Computed values

Within r2SCAN meta-GGA, Cs2BaTa2O7 [#139] is found to have an electron DOS effective mass of 1.1 m_e, a Nc at 300 K of 2.9e+19 cm^-3, a ΔE to next CB of 0.08 eV, a mh of 3.3 m_e, a density of states effective mass of holes of 6.4 m_e and an effective valence band density of states (300 K) of 4.1e+20 cm^-3. Within r2SCAN meta-GGA, ScHfGaGe3 [#38] is found to have an ωp of 5.10 eV, a root-mean-square Fermi velocity of 6.94 ×10⁵ m/s, a resistivity–mean free path product (ρλ) of 14.0 ×10⁻¹⁶ Ω m², a lowest Drude plasma frequency of 4.05 eV, a ħω_p (max) of 5.85 eV and a best-axis ρλ of 10.9 ×10⁻¹⁶ Ω m². Within r2SCAN meta-GGA, CaBiTi(PO4)3 [#161] is found to have an average volume of calcium atoms by Bader partitioning of 12.9 Å³, an average volume of bismuth atoms by Bader partitioning of 17.3 Å³, an average volume of titanium atoms by Bader partitioning of 7.4 Å³, an average volume of phosphorus atoms by Bader partitioning of 2.9 Å³ and an average volume of oxygen atoms by Bader partitioning of 15.7 Å³. BaF3 [#166] was studied in r2SCAN meta-GGA, where its bandgap pressure coefficient αP equals 15.4 meV/GPa, its calculated change in band gap per unit volumetric strain equals -1.07 eV, its calculated V(∂Eg^dir/∂V) equals -1.06 eV, its logarithmic volume derivative of the magnetic moment equals 0.07 and its B equals 69.3 GPa. YPd7Cu5 [Imm2] was studied in r2SCAN meta-GGA, where its Y 4d PDOS per atom integrated over occupied states equals 1.8, its centre of gravity of the occupied Y 4d states with respect to the Fermi energy equals -2.96 eV, its Pd 4d PDOS per atom integrated over occupied states equals 9.4, its centre of gravity of the occupied Pd 4d states with respect to the Fermi energy equals -2.62 eV, its Cu 3d PDOS per atom integrated over occupied states equals 9.8 and its centre of gravity of the occupied Cu 3d states with respect to the Fermi energy equals -2.55 eV. Cu3ZnAl2 [#74] was studied in r2SCAN meta-GGA, where its C11 equals 253 GPa, its C12 equals 131 GPa, its C13 equals 30.9 GPa, its C22 equals 163 GPa, its C23 equals 123 GPa and its C33 equals 256 GPa. Pd2ZnBi [P4/mmm] was studied in r2SCAN meta-GGA, where its absorption cross section per particle volume (C_abs/V) for a small sphere immersed in water, 400 to 700 nm equals 16 μm²/μm³ and its absorption cross section per particle volume (C_abs/V) for a small sphere immersed in water, 700 to 1350 nm equals 4.1 μm²/μm³. RbAgThSe3 [#63] was studied in r2SCAN+rVV10, where its average Bader charge of Rb equals 0.82 e, its average Bader charge of Ag equals 0.14 e, its average Bader charge of Th equals 2.22 e and its average Bader charge of Se equals -1.06 e. Ca3PtO6 [R-3] was studied in r2SCAN meta-GGA, where its DOS(EF) equals 0.56 per eV per atom. Within r2SCAN meta-GGA, Mg4AgSn [#15] is found to have a spectral width of the hyperbolic regime of 0.00 eV and a mean ε2 over 800–2500 nm (interband only, no Drude term) of 62. Within r2SCAN meta-GGA, Ca2PdN [#63] is found to have an absorption cross section per particle volume (C_abs/V) for a small sphere immersed in water, 400 to 700 nm of 22 μm²/μm³ and an absorption cross section per particle volume (C_abs/V) for a small sphere immersed in water, 700 to 1350 nm of 9.1 μm²/μm³. Within r2SCAN with spin–orbit coupling, Hf3VFe8 [#160] is found to have a V orbital moment for magnetization along the c axis of -0.080 μB and an orbital moment per V atom (M ∥ a) of -0.065 μB.